We ran r2SCAN+rVV10//rev-vdW-DF2 on H2(ads) → 2 H(ads) on Al-terminated Al3Ta(110), C precoverage 10.0 nm⁻² (slab area 1.4 × 10⁻¹⁴ cm² per cell) (remark: not checked against measurements; the surface itself rearranges; the layer rearranges into a lower form than its reference; may include a further rebuilding of the surface; the products may have a lower form, or attract) and found that its reaction energy E_rxn, non-interacting separate adsorbates is -1.00 eV. We ran r2SCAN+rVV10 on rescaled PBEsol geometries on the step along [1-210] (that of faces tilted towards (10-10)) on the (10-11) surface of Co [P63/mmc] (unreconstructed, terrace ending in a close pair of planes, one layer high, from the vicinal (40-43) surface with terraces 17.0 Å wide, lowest-energy edge termination in PBEsol, whose least coordinated atom is Co with 8 neighbours) (remark: such dipoles came out smaller than the few measured ones) and found that its step-induced dipole moment μ per edge repeat (μ > 0 lowers the work function) is -0.013 D. When the vacancy-silicon pair (V_Al–Si_Al) in wurtzite AlN (C1 geometry, q = -2) is calculated with RPBE at r2SCAN's lattice, the length of the shortest Si–N bond at the defect center is 1.686 angstrom. When BeSe [F-43m, #216] (tensile loading in the [100] direction, uniaxial stress state) is calculated with r2SCAN, the volume change at 1% tensile strain is 0.4 %, the volume change at 2.5% tensile strain is 1.1 %, the volume change at 5% tensile strain is 2.4 %, the volume change at 7.5% tensile strain is 3.7 %, the volume change at 10% tensile strain is 5.2 % and the volume change at 12.5% tensile strain is 6.7 %. When the aqueous reaction with reactants S(O)2(OH)(OOH) and SiH(SiH3)2(OSiH3) and products H2SO4 and SiH(SiH3)(OSiH3)2 (in pure water, 1 M undissociated molecules, continuum solvation only) is calculated with LC-ωPBE-D3(BJ)/SMD//B3LYP-D4 (remark: checked against only a few measurements), the reaction free energy at 25 °C is -542.6 kJ/mol. We ran HSE06 on an added O atom (bonded to 1 Si at 1.62 Å and 2 Hf at 2.14 to 2.30 Å; 0.3 Å into the amorphous SiO2 from the interface) at interstitial O (charge -2; 0.3 Å into the amorphous SiO2 from the interface) in a stack of bilayer of a-HfO2 on top of a-SiO2 (remark: one small model of the interface; includes a wider rearrangement of the stack; atoms move off their sites) and found that its oxygen partial atomic charge (IAO scheme, ground state) is -0.88 e. We ran a mean-field microkinetic model on optB88-vdW//rev-vdW-DF2 (worse than guessing on published processes) on thermal ALD of RuAl on Al/Ru-terminated RuAl(110) from Ru(C6H6)(chd), then AlH(CH3)2 (doses: 10 Pa for 2 s then 100 Pa for 10 s, with 5 s purges, chd: 1,3-cyclohexadiene) (remark: this model missed its lab check; the model has no sink for the precursor's carbon, so any that stays limits growth; no growth of RuAl, with solid C favoured; that may be false, as this functional puts deposition too far uphill) and found that its net growth per cycle (GPC) of Al at 200 °C is 0.00 atoms/nm², its net growth per cycle (GPC) of Ru at 200 °C is 0.00 atoms/nm², its net growth per cycle (GPC) of Al at 300 °C is 0.00 atoms/nm², its net growth per cycle (GPC) of Ru at 300 °C is 0.00 atoms/nm², its net growth per cycle (GPC) of Al at 400 °C is 0.00 atoms/nm² and its net growth per cycle (GPC) of Ru at 400 °C is 0.00 atoms/nm². We ran r2SCAN+rVV10 on a gain peak (mostly the umbrella of CH3 bonded to Si) in the infrared difference spectrum (after less before, reacting groups only, field normal to the surface, 20 cm-1 line width) of the step SiH3CH3(g) → SiH2CH3* + H* (at neighbouring atoms of two dimers in one row (bare Ge and bare Ge)) on adsorbate-free Si(001)-(2x1) (computational cell 2.4 nm² in area) (remark: the product may have lower forms) and found that its harmonic frequency is 1257 cm^-1.